Simulation summary

With DFT-r2SCAN, we obtain for monoclinic La2Ru2Ga2C (100) [C2/m, #12] (12.9 Å film) a work function of 3.6 eV.

With vdW-DF-cx, we obtain for vysotskite (palladium sulfide) [P42/m, #84] (remark: doubtful: it includes the strain energy of another functional's geometry) an energy of formation of -0.5 eV per atom. In the lab, it shows a formation enthalpy of -75 kJ/mol.

Calculations on a neutral gold vacancy in hexagonal SrAuSi [P63/mmc, #194] (24-atom cell) with DFT-HSE06 yield a density of states within about 0.4 eV of the Fermi level of 0.525 states/eV per atom.

With DFT-HSE06, we obtain for monoclinic Ba2CaAg2S4 (010) [C2/m, #12] (4.0 Å film) a computed smallest direct gap of 2.690 eV.

With DFT-r2SCAN, we obtain for monoclinic AgCuO2 (001) [P21/c, #14] (9.6 Å film) a work function of 5.5 eV.

Calculations on cubic barium fluoride (110) (8.7 Å film) with PET-MAD-S 1.6 (machine-learned potential) yield a surface energy of 0.5 J/m². As measured, BaF2 (Fm-3m) has a surface energy of 0.28 J/m² (experimental).

Calculations on monoclinic SrGaTaO5 [C2/c, #15] with DFT-HSE06 yield a median energy of the optical transitions of 10.91 eV.

With DFT-PBEsol, we obtain for tetragonal Fe2Al (101) [I4/mmm, #139] (13.6 Å film) a density of states within about 0.2 eV of the Fermi level of 0.797 states/eV per atom, a spin polarisation near the Fermi level of 4.27 % and a largest spin moment on one atom of 2.526 μB.

With HSEsol, we obtain for a neutral cobalt vacancy in tetragonal ZrWCoSi2 [I-4m2, #119] (25-atom cell) a density of states within about 0.4 eV of the Fermi level of 0.408 states/eV per atom, a spin polarisation near the Fermi level of 9.32 %, a net spin moment of the cell of 9.359 μB and a largest spin moment on one atom of 1.827 μB.

With DFT-PBEsol, we obtain for gallium at the tin position in rhombohedral Sr4SnO6 [R-3c, #167] (1 in 4) a computed widest gap near the Fermi level of 3.118 eV and a computed gap between filled and empty levels of 0.000 eV.

With DFT-r2SCAN, we obtain for tetragonal Sc2FeAg (110) [P4/mmm, #123] (4.4 Å film) (remark: doubtful) a mean distance to the nearest neighbour of 2.445 Å, a distance between the film's outermost nuclei of 2.571 Å and a shortest distance between two atoms of 2.299 Å.

Calculations on ZnCd2Hg4STe6 [Cm] with DFT-PBEsol yield an energy of formation of -0.3 eV per atom.

With DFT-r2SCAN, we obtain for a neutral copper vacancy in trigonal Pt7Cu2 [P-31m, #162] (27-atom cell) a density of states within about 0.4 eV of the Fermi level of 1.051 states/eV per atom.

Calculations on monoclinic Cs4LiNi5S8 [Pm, #6] (close pair) with DFT-r2SCAN yield an interaction energy of the pair (negative for attraction) of 0.669 eV.

With DFT-PBEsol, we obtain for hexagonal PdNi5 [P-62m, #189] an energy of formation of 0.1 eV per atom.

Calculations on CaLa4Au5 [P4/mmm] with DFT (LDA) yield a density of states within about 0.2 eV of the Fermi level of 0.857 states/eV per atom.

Calculations on a neutral C interstitial in ScPd2In7 [I4/mmm] (30-atom cell, from the pure elements) with DFT-r2SCAN yield a defect formation energy of 1.8 eV.

With MACE-MPA-0 (machine-learned potential), we obtain for NbNi4P2 [P42/mnm] a volume of 12 Å³ per atom.

Calculations on Sr2MgP2 [Cmc21] with DFT-PBEsol yield a hole mass (harmonic mean over directions) of 0.554 m_e, a shear modulus (Hill average) of 29.88 GPa, a Young's modulus (Hill average) of 74.05 GPa, a highest zone-centre vibration of the computed cell of 327.4 cm⁻¹, a Poisson's ratio (Hill average) of 0.239 and a longitudinal speed of sound in a polycrystal of 5.128 km/s.

With DFT-PBEsol, we obtain for the (11-20) surface of SrNiCu2 [R3m] (10.3 Å film) a computed band gap of 0.0 eV.

Calculations on the (100) surface of Sr2Pd2Ga [Fdd2] (5.1 Å film) with DFT-PBEsol yield a surface energy of 0.9 J/m².

Calculations on titanium at the hafnium position (3-fold site) in hexagonal Hf4BiAsP2 [P-6m2, #187] (1 in 16) with DFT-r2SCAN yield a density of states within about 0.4 eV of the Fermi level of 0.279 states/eV per atom.

Calculations on potassium at the cesium position in tetragonal Cs2WClBr5 [I4mm, #107] (1 in 8) with DFT-PBEsol yield a density of states within about 0.4 eV of the Fermi level of 0.806 states/eV per atom.

With DFT-PBEsol, we obtain for trigonal Sc2ZrN3 (10-10) [P-3m1, #164] (8.3 Å film) a work function of 3.7 eV.